Simulation summary

[B3LYP-D4/C-PCM with no outer waters] aqueous [YF(H2O)7]²⁺, dodecahedral, singlet: highest harmonic wavenumber = 3846 cm-1
[LDA on r2SCAN+rVV10 geometries] short-circuited Ir(001)/KNbO3(001)/Ir(001) capacitor with a tetragonal P4mm film, 17 cation planes thick, ending in KO, fcc Ir strained to fit the film, abrupt single-domain model (remark: the same calculation in r2SCAN+rVV10 missed its lab check; carriers spilled into the film in r2SCAN+rVV10, so barriers and fields reflect a pinned band edge, not the interface; includes any change in the interface's bonding): change in the electron barrier on polarization switching (pointing away from the electrode minus toward it) = 0.46 eV
[DFT (r2SCAN)] amorphous InGaZnO4 quenched at 270 K/ps, Zn atom (bonded to 4 O; 2.55 Å from the defect) at interstitial H (charge +1; as a hydroxyl; nearest metals Zn at 2.6 Å, Ga at 2.7 Å, In at 2.7 Å, Zn at 2.7 Å and Zn at 2.8 Å) (remark: such values missed their lab check; a learned potential made the glass): quadrupole coupling C_Q of ⁶⁷Zn = -35.4 MHz, field-gradient asymmetry η = 0.89
[HSE06 (relaxed in HSE06)] O at an interstitial site in amorphous In-Ga-Zn oxide (In:Ga:Zn = 3:2:1 at. ratio), site hosting a peroxide (O₂²⁻) unit at defect charge 0, one O lying 2.10 and 2.12 Å from two In atoms, the other 2.18 Å from Zn and 2.21 Å from In (remark: a learned potential made the glass; not checked against measurements, and a related check on crystals missed; one site in one model; a lower form of another sort isn't counted): transition level below conduction band (0/-1) = 0.42 eV, transition level below conduction band (-1/-2) = 1.29 eV, transition level above valence band (0/-1) = 1.87 eV, transition level above valence band (-1/-2) = 1.00 eV
[HSE06 + a hydrogenic model with r2SCAN's band mass] cubic BAs (F-43m), interstitial Na (remark: a lower state may be missing; this method missed its lab check): transition level above valence band (+1/0) = 1.78 eV, transition level below conduction band (+1/0) = 0.05 eV
[r2SCAN with half a core hole] amorphous In-Zn-O with In:Zn = 1:1, O atom (neighbours Zn at 2.01 Å (which has 4 O), In at 2.12 Å (5 O), In at 2.24 Å (5 O)), quenched sample no. 1, free of defects, convolved with a 1 eV broadening function, energies calibrated on the observed peak of ZnO (remark: not checked against measurements; a learned potential made the glass): peak cross-section of the O K-edge absorption (1st of 2 peaks) = 1.16 Mb, peak cross-section of the O K-edge absorption (2nd of 2 peaks) = 0.72 Mb
[DFT (r2SCAN)] Mn impurity in the Σ5 (001) twist GB of fcc Rh, one solute per 0.72 nm² of boundary area (remark: this method missed its lab check): segregation energy from a substitutional site in bulk Rh (negative if bound) (most stable site) = -0.17 eV
[transition-state theory on r2SCAN+rVV10] clean (111) surface of platinum, Mo(CO)6 adsorbed, simulation cell cross-section 1.07 nm² (remark: a lower, reacted state exists; its electronic state is in doubt): Arrhenius activation energy of molecular desorption (250 °C) = 2.87 eV, log10 of the prefactor of molecular desorption in s⁻¹ (250 °C) = 18.7, log10 of the rate constant of molecular desorption in s⁻¹ (150 °C) = -15.6, log10 of the rate constant of molecular desorption in s⁻¹ (250 °C) = -9.0, log10 of the rate constant of molecular desorption in s⁻¹ (350 °C) = -4.6, log10 of the rate constant of molecular desorption in s⁻¹ (450 °C) = -1.4
[rev-vdW-DF2] the reaction CHCHCHC* → CHCHC* + CH* on Ru(0001) precovered with 11.8 O per nm², 1.02 nm² cell: C-C distance in the transition state (breaking bond) = 1.90 Å, magnitude of the transition state's imaginary frequency (rigid slab) = 490 cm-1, net Bader charge on the adsorbate in the transition state = -0.63 e, zero-point correction to the forward barrier = -0.07 eV
[PBEsol on r2SCAN geometries] added Na atom in a-TiSi2O6, EF at midgap (remark: not checked against measurements; a learned potential made the glass): most stable charge state = 1 e
[PBEsol on HSE06 geometries] quartz (SiO2) (P3221, no. 154), H_i-Ga_Si associate, charge +1, spin 1/2, about C1 symmetry, nucleus: Ga with 4 O at 1.74 to 1.92 Å, part of the defect, 1.91 Å from the atom with the most spin (remark: HSE06, which gave the structure, may spread the hole too far; the isotropic part lacks core polarization): isotropic ⁶⁹Ga hyperfine coupling a = -67.9 MHz, axial ⁶⁹Ga hyperfine coupling b (A∥ = a + 2b) = 2.05 MHz
[r2SCAN+rVV10] α-AlF3(01-12) carrying one AlF3 adspecies, ligand transfer F* + SiBr4 → Br* + SiFBr3, which hands Br to the added Al atom (originally bonded to 5 F), 1.92 nm^2 surface supercell (remark: this method missed its lab check on barriers; a higher saddle may lie on the way; a lower path may exist; the barrier may be largely the molecule's release from another site): activation barrier (from the adsorbed state) = 1.44 eV, transition-state energy (relative to the separated reactants) = 0.72 eV, reverse barrier (from the adsorbed products) = 1.17 eV, overall barrier (largest rise from any state to a later one, desorption included) = 1.44 eV
[hybrid DFT (HSE06)] 4H-SiC, O_i-F_i associate, 4H polytype, charge 0, spin 1/2, about Cs symmetry, nucleus: C with 1 O at 1.40 Å and 3 Si at 1.84 to 2.22 Å, with the most spin (remark: this charge is never the stable one): principal ¹³C hyperfine value (smallest in size) = 43.3 MHz, principal ¹³C hyperfine value (middle in size) = 46.8 MHz, principal ¹³C hyperfine value (largest in size) = 241 MHz, core-polarization part of the isotropic ¹³C hyperfine coupling = -74.5 MHz
[r2SCAN+rVV10] amorphous Si3N4 with surface densities of 4.3 NH2 and 4.3 NH per nm², reaction [C5HF6O2]* + HfCl4 → Cl* + [C5HF6O2]HfCl3 at a full inhibitor layer of hexafluoroacetylacetone (enol) (bound by Hhfac + NH2* → C5HO2F6* + NH3; 1.7 per nm²), less one molecule per cell,, simulation cell cross-section 1.16 nm² (remark: not checked against measurements; its edge-sharing tetrahedra may be unusually reactive; one patch of a glass that a learned potential made; other bonds change too; the slab has a lower form): reaction energy (from the separated reactants to the adsorbed products) = -1.29 eV, reaction energy (from the separated reactants to the separated products) = -0.04 eV
[a collision-limit estimate on CCSD(T)//PBE0-D3(BJ)] the gas-phase reaction GaMe2(iBu) → GaMe2 + iBu (remark: not checked against measurements): log10 of an upper bound on the high-pressure rate constant in s⁻¹ (200 °C) = -14.7, log10 of an upper bound on the high-pressure rate constant in s⁻¹ (300 °C) = -8.7, log10 of an upper bound on the high-pressure rate constant in s⁻¹ (400 °C) = -4.5
[r2SCAN+rVV10//rev-vdW-DF2] CH2CCH(ads) → CH2CC(ads) + H(ads) on ε-TaN(10-11) (N termination) (remark: the same calculation in rev-vdW-DF2 missed its lab check): activation barrier from the adsorbed reactant = 1.17 eV